Computed values

| Formula | Symmetry | Theory | Calculated electronic band gap [eV] |
|---|---|---|---|
| Cd2GeSe4 | I-42m | HSE | 2.28 |
| KHg(OCN)3 | Pnma | HSE | 4.86 |